Computed values

Y2GeSb (space group No. 63) by r2SCAN+rVV10 => mean Bader charge (Y) 1.63 e, mean Bader charge (Ge) -1.50 e, mean Bader charge (Sb) -1.77 e
C10H6Br2O (space group P212121) by r2SCAN+rVV10 => mean Bader charge (C) 0.04 e, mean Bader charge (H) 0.16 e, mean Bader charge (O) -1.20 e, mean Bader charge (Br) -0.08 e
K3IF8 (space group No. 139) by r2SCAN meta-GGA => mean Bader charge (K) 0.90 e, mean Bader charge (I) 3.01 e, mean Bader charge (F) -0.72 e
Sr3Pd4P4 (space group Pmmm) by r2SCAN meta-GGA => mean Bader charge (Sr) 1.42 e, mean Bader charge (Pd) -0.38 e, mean Bader charge (P) -0.69 e
Li2PdTeO6 (space group R3) by r2SCAN meta-GGA => mean Bader charge (Li) 0.91 e, mean Bader charge (Pd) 1.50 e, mean Bader charge (Te) 3.36 e, mean Bader charge (O) -1.12 e
HfCl3 (space group No. 193) by r2SCAN+rVV10 => mean Bader charge (Hf) 2.01 e, mean Bader charge (Cl) -0.67 e
paradamite (Zn2(AsO4)(OH)) by r2SCAN meta-GGA => mean Bader charge (Zn) 1.40 e, mean Bader charge (H) 0.61 e, mean Bader charge (As) 2.83 e, mean Bader charge (O) -1.25 e
CaAg6In6 (space group No. 71) by r2SCAN meta-GGA => mean Bader charge (Ca) 1.38 e, mean Bader charge (Ag) -0.32 e, mean Bader charge (In) 0.09 e
Cs2AuF6 (space group No. 12) by r2SCAN meta-GGA => mean Bader charge (Cs) 0.94 e, mean Bader charge (Au) 1.86 e, mean Bader charge (F) -0.62 e
BaFe(AsO4)2 (space group No. 12) by r2SCAN+U => mean Bader charge (Ba) 1.71 e, mean Bader charge (Fe) 2.07 e, mean Bader charge (As) 2.82 e, mean Bader charge (O) -1.18 e
LuNiSi2 (space group Cmcm) by r2SCAN meta-GGA => mean Bader charge (Lu) 1.67 e, mean Bader charge (Ni) -1.10 e, mean Bader charge (Si) -0.28 e
MgVAs2O7 (space group No. 14) by r2SCAN+U => mean Bader charge (Mg) 1.78 e, mean Bader charge (V) 2.16 e, mean Bader charge (As) 2.36 e, mean Bader charge (O) -1.24 e
MnB4 (space group Immm) by r2SCAN meta-GGA => mean Bader charge (Mn) 0.77 e, mean Bader charge (B) -0.19 e
InSn2GeTe4 (space group No. 10) by r2SCAN+rVV10 => mean Bader charge (In) 0.67 e, mean Bader charge (Sn) 0.67 e, mean Bader charge (Ge) 0.43 e, mean Bader charge (Te) -0.61 e
MgFeRh2C (space group No. 123) by r2SCAN meta-GGA => mean Bader charge (Mg) 1.61 e, mean Bader charge (Fe) 0.49 e, mean Bader charge (Rh) -0.54 e, mean Bader charge (C) -1.02 e
La3Fe2Ru4 (space group No. 2) by r2SCAN meta-GGA => mean Bader charge (La) 1.20 e, mean Bader charge (Fe) 0.00 e, mean Bader charge (Ru) -0.90 e
TiNiP2 (space group No. 129) by r2SCAN meta-GGA => mean Bader charge (Ti) 1.51 e, mean Bader charge (Ni) 0.03 e, mean Bader charge (P) -0.77 e
Sc2Sb (space group No. 139) by r2SCAN meta-GGA => mean Bader charge (Sc) 1.10 e, mean Bader charge (Sb) -2.20 e
CoRuSb6 (space group No. 12) by r2SCAN meta-GGA => mean Bader charge (Co) -0.23 e, mean Bader charge (Ru) -0.51 e, mean Bader charge (Sb) 0.12 e
La6Mg22Al (space group No. 225) by r2SCAN meta-GGA => mean Bader charge (La) 0.88 e, mean Bader charge (Mg) -0.07 e, mean Bader charge (Al) -2.75 e
ordered Ba0.5Ca0.5Se (space group No. 166) by r2SCAN+rVV10 => mean Bader charge (Ba) 1.41 e, mean Bader charge (Ca) 1.52 e, mean Bader charge (Se) -1.47 e
TbZn12 (space group No. 139) by r2SCAN meta-GGA => mean Bader charge (Tb) 1.48 e, mean Bader charge (Zn) -0.12 e
YSc2RhAl3Si2 (space group No. 38) by r2SCAN meta-GGA => mean Bader charge (Y) 1.56 e, mean Bader charge (Sc) 1.53 e, mean Bader charge (Rh) -3.68 e, mean Bader charge (Al) 1.35 e, mean Bader charge (Si) -2.49 e
Mn2FeO5 (space group Cmcm) by r2SCAN+U => mean Bader charge (Mn) 1.93 e, mean Bader charge (Fe) 1.91 e, mean Bader charge (O) -1.15 e
Ca3AgAl3Sn2 (space group No. 189) by r2SCAN meta-GGA => mean Bader charge (Ca) 1.34 e, mean Bader charge (Ag) -1.58 e, mean Bader charge (Al) 0.39 e, mean Bader charge (Sn) -1.81 e
Sc4PdZnGa2 (space group R-3m) by r2SCAN meta-GGA => mean Bader charge (Sc) 1.48 e, mean Bader charge (Pd) -1.75 e, mean Bader charge (Zn) -1.13 e, mean Bader charge (Ga) -1.52 e
YbPSe4 (space group P-1) by r2SCAN+rVV10 => mean Bader charge (Yb) 1.75 e, mean Bader charge (P) 0.50 e, mean Bader charge (Se) -0.56 e
Sc3AgO (space group I4/mcm) by r2SCAN meta-GGA => mean Bader charge (Sc) 1.44 e, mean Bader charge (Ag) -2.74 e, mean Bader charge (O) -1.58 e
TiPt7Ge2 (space group I4/mmm) by r2SCAN meta-GGA => mean Bader charge (Ti) 1.73 e, mean Bader charge (Pt) -0.48 e, mean Bader charge (Ge) 0.81 e
YMnCl6 (space group C2) by r2SCAN+U+rVV10 => mean Bader charge (Y) 2.18 e, mean Bader charge (Mn) 1.61 e, mean Bader charge (Cl) -0.63 e
Na2SrIrO4 (space group No. 119) by r2SCAN meta-GGA => mean Bader charge (Na) 0.88 e, mean Bader charge (Sr) 1.61 e, mean Bader charge (Ir) 1.36 e, mean Bader charge (O) -1.18 e
LaFeSi2 (space group No. 2) by r2SCAN meta-GGA => mean Bader charge (La) 1.44 e, mean Bader charge (Fe) -0.21 e, mean Bader charge (Si) -0.62 e